Simulation summary

Calculations on nitrogen on the oxygen site near the interface of SiO2 on polar-face GaN (1.3 Å inside the a-SiO2 layer, measured from interface 1 with the Ga-face (0001) of GaN, site bonded to 1 Ga atoms and 1 Si atoms) with TASK (remark: one site in one model; a metastable level in HSE06; the same calculation in HSE06 missed its lab check) yield an energy of the +1/0 transition level relative to the valence-band edge of GaN of 0.65 eV. With r2SCAN, we obtain for a V_N–2H complex near the Al2O3/GaN(0001) interface (d = 0.9 Å into GaN, interface 2: N-polar GaN(000-1)/Al2O3) (remark: one site in one model; the passivant doesn't stay bonded at the defect; includes a wider rearrangement of the stack; the defect moves or rebonds away from this site; an unsure charge correction; the same calculation in HSE06 missed its lab check) an energy of the +5/+3 transition level relative to the valence-band edge of GaN of 0.10 eV. Calculations on interstitial H near the interface of Si3N4 on the polar faces of GaN (2.3 Å into the GaN from interface 1, the Ga face, (0001), of GaN against Si3N4, bonded to 1 N at charge +1, bonded to 2 Ga at charge -1) with HSE06 (remark: one site in one model; a metastable level; this method missed its lab check) yield an energy of the 0/-1 transition level relative to the valence-band edge of GaN of 1.88 eV, a depth of the (0/-1) level below the GaN conduction band minimum of 1.33 eV, a 0/-1 CTL referenced to the VBM of amorphous Si3N4 of 1.34 eV and a trap depth below the conduction band of amorphous Si3N4, 0/-1 transition of 3.10 eV. With HISS, we obtain for an O interstitial near where Al2SiO5 meets the (0001) face of GaN (0.0 Å into the amorphous Al2SiO5 from interface 2, the N face, (000-1), of GaN against Al2SiO5, bonded to 1 Al + 3 Ga at charge +2, bonded to 1 Ga + 2 Si at charge -2) (remark: one site in one model; a metastable level in HSE06; includes a wider rearrangement of the stack; the defect moves or rebonds away from this site; its depth differs with its charge; the same calculation in HSE06 missed its lab check) an energy of the +2/+1 transition level relative to the valence-band edge of GaN of 2.95 eV.